First-principles data

r²SCAN+rVV10 predicts that monoclinic PrYNBr3 (space group C2/m) has an electron band mass of 1.50 m₀. DFT (r2SCAN) gives triclinic Ti(IO3)4 (space group P-1) an electron band mass of 0.97 m₀. DFT (r2SCAN) predicts that orthorhombic CaAgAsO4 (space group Cmcm) has an electron band mass of 0.39 m₀. DFT (r2SCAN) predicts that Sr2NpO5 (space group C2/c) has an electron band mass of 5.50 m₀. DFT (r2SCAN) gives monoclinic ScP5 (space group P2_1/m) an electron band mass of 0.47 m₀. r²SCAN+rVV10 gives trigonal TlDyCdCl6 (space group P-31c) an electron band mass of 0.77 m₀. r²SCAN+U predicts that Mn7CrO16 (space group P2/m) has an electron band mass of 8.20 m₀. DFT (r2SCAN) gives Cu2In2Se3S (space group C2) an electron band mass of 0.06 m₀. r²SCAN+rVV10 gives monoclinic CsRbTlCl3 (space group P2_1/m) an electron band mass of 1.70 m₀. r²SCAN+rVV10 gives POCl3 (space group Pnma) an electron band mass of 1.60 m₀. DFT (r2SCAN) gives triclinic Ac2CrTeO8 (space group P-1) an electron band mass of 19.00 m₀. DFT (r2SCAN) gives Ca2NpO4 (space group Pbam) an electron band mass of 6.10 m₀.